InSb2Te2Se2 in P2/m, monoclinic by rev-vdW-DF2 -> formation energy -0.22 eV per atom
Ca2Zn7Ga in P-4m2 by r2SCAN+SOC -> formation energy -0.28 eV per atom
intermetallic Sc4ZrNi5 in P4/mmm, tetragonal by r2SCAN+rVV10 -> formation energy -0.45 eV per atom
intermetallic CoAgCu5 in R3m, rhombohedral by PBEsol -> formation energy 0.13 eV per atom
Sn4PtS8Se2 in Cm, sheet, 1 layer by optB88-vdW -> formation energy -0.36 eV per atom
intermetallic Pt2Au in I4/mmm, tetragonal by BEEF-vdW (remark: doubtful: it includes the strain energy of another functional's geometry) -> formation energy 0.08 eV per atom
intermetallic Y6NiPt3Ag6 in P-6, hexagonal by r2SCAN -> formation energy -0.69 eV per atom
ordered Ga0.125Al0.875Sb0.875As0.125 in Pmm2, orthorhombic by HSE06 -> formation energy -0.30 eV per atom
Sc2Fe2CSn2 in C2/m, monoclinic by vdW-DF (remark: doubtful: it includes the strain energy of another functional's geometry) -> formation energy -0.31 eV per atom
Sn6B3O9BrCl2 in R3, rhombohedral by r2SCAN -> formation energy -1.76 eV per atom
MgGa5O8 (magnesium gallium oxide) in F-43m, cubic by PBEsol -> formation energy -1.99 eV per atom
La5TlSeS3 in Cm, monoclinic by PBEsol -> formation energy -1.78 eV per atom